transition-state theory on PBE0-D3(BJ) predicts that the gas-phase reaction WO2I2 + H2 → WO2HI + HI (remark: not checked against measurements) has a log10 of the rate per molecule in s⁻¹ under 100 Pa of the co-reactant (200 °C) of -10.8, a log10 of the rate per molecule in s⁻¹ under 100 Pa of the co-reactant (300 °C) of -8.2 and a log10 of the rate per molecule in s⁻¹ under 100 Pa of the co-reactant (400 °C) of -6.4.
transition-state theory on PBE0-D3(BJ) predicts that the gas-phase reaction MoOF4 + SiH4 → Mo(O)HF3 + SiH3F (remark: not checked against measurements) has a log10 of the rate per molecule in s⁻¹ under 100 Pa of the co-reactant (200 °C) of -6.9, a log10 of the rate per molecule in s⁻¹ under 100 Pa of the co-reactant (300 °C) of -5.2 and a log10 of the rate per molecule in s⁻¹ under 100 Pa of the co-reactant (400 °C) of -3.9.
transition-state theory on PBE0-D3(BJ) gives the gas-phase reaction MoCpH(CO)3 + NH3 → MoCp(NH2)(CO)3 + H2 (remark: not checked against measurements; the barrier from the reactants' complex may be much higher) a log10 of the rate per molecule in s⁻¹ under 100 Pa of the co-reactant (200 °C) of -28.3, a log10 of the rate per molecule in s⁻¹ under 100 Pa of the co-reactant (300 °C) of -22.9 and a log10 of the rate per molecule in s⁻¹ under 100 Pa of the co-reactant (400 °C) of -19.1.
transition-state theory on ωB97M-V//PBE0-D3(BJ) predicts that the gas-phase reaction Rh(hfac)(cod) + H2 → RhH(cod) + Hhfac (cod: 1,5-cyclooctadiene, hfac: hexafluoroacetylacetonato) (remark: not checked against measurements; the saddle lies below the separated products; oxidative addition wasn't searched) has a log10 of the rate per molecule in s⁻¹ under 100 Pa of the co-reactant (200 °C) of -10.9, a log10 of the rate per molecule in s⁻¹ under 100 Pa of the co-reactant (300 °C) of -7.1 and a log10 of the rate per molecule in s⁻¹ under 100 Pa of the co-reactant (400 °C) of -4.4.
transition-state theory on CCSD(T)//PBE0-D3(BJ) gives the gas-phase reaction LiCp + H2O → Li(OH) + CpH (remark: not checked against measurements; the saddle lies below the separated products; the barrier from the reactants' complex may be much higher) a log10 of the rate per molecule in s⁻¹ under 100 Pa of the co-reactant (200 °C) of -0.6, a log10 of the rate per molecule in s⁻¹ under 100 Pa of the co-reactant (300 °C) of 0.5 and a log10 of the rate per molecule in s⁻¹ under 100 Pa of the co-reactant (400 °C) of 1.1.
transition-state theory on PBE0-D3(BJ) predicts that the gas-phase reaction Sn(OtBu)4 + H2S → Sn(OtBu)3(SH) + tBuOH (remark: not checked against measurements; the barrier from the reactants' complex may be much higher) has a log10 of the rate per molecule in s⁻¹ under 100 Pa of the co-reactant (200 °C) of 0.0, a log10 of the rate per molecule in s⁻¹ under 100 Pa of the co-reactant (300 °C) of 0.4 and a log10 of the rate per molecule in s⁻¹ under 100 Pa of the co-reactant (400 °C) of 0.7.
transition-state theory on r²SCAN-D4//PBE0-D3(BJ) predicts that the gas-phase reaction SiH2(NMe2)2 + HF → SiH2F(NMe2) + HNMe2 (remark: not checked against measurements; the barrier from the reactants' complex may be much higher) has a log10 of the rate per molecule in s⁻¹ under 100 Pa of the co-reactant (200 °C) of 2.7, a log10 of the rate per molecule in s⁻¹ under 100 Pa of the co-reactant (300 °C) of 2.6 and a log10 of the rate per molecule in s⁻¹ under 100 Pa of the co-reactant (400 °C) of 2.6.
transition-state theory on ωB97M-V//PBE0-D3(BJ) predicts that the gas-phase reaction Zn(OMe)2 + NH3 → Zn(NH2)(OMe) + MeOH (remark: not checked against measurements; the saddle lies below the separated products; the reactants first form a complex; the barrier from the reactants' complex may be much higher) has a log10 of the rate per molecule in s⁻¹ under 100 Pa of the co-reactant (200 °C) of 3.3, a log10 of the rate per molecule in s⁻¹ under 100 Pa of the co-reactant (300 °C) of 3.2 and a log10 of the rate per molecule in s⁻¹ under 100 Pa of the co-reactant (400 °C) of 3.1.